Calculated properties

Crystal & Space group & Functional & Formation enthalpy [eV atom⁻¹] \\
\hline
ordered Au3In0.5Al0.5 & P4/mmm & WC & -0.17 \\
Ba2HfSe4 & I4/mmm & PET-MAD-S 1.6 (machine-learned potential) & -2.06 \\